Crystal; Case; Method; Remark; Core-level N 1s binding-energy shift (relative to N bonded to 2 C and Si in gaseous SiH2(NMe2)2, after adding the adsorbate-free surface's work function) [eV]
clean (111) surface of rhodium; "N atom (in C4H12N2Si; bonded to 2 C and Si, and to Rh of the surface) of reacted SiH2(NMe2)2 (split into C4H12N2Si (on Rh) and 2 × H (on Rh)), coverage 1.01 per nm²"; RPBE ΔSCF on r2SCAN+rVV10 geometries; "not checked against measurements; other products may be lower"; -0.06